1. clean (111) surface of iridium, band of the Ru-O stretch of O bonded to Ru (one mode per cell) at the reacting site after the step RuO4 → RuO3* + O*, simulation cell of 1.0 nm²: r2SCAN+rVV10 (remark: not checked against measurements; the product may have lower forms) surface-normal component of the infrared intensity per cell 77 km/mol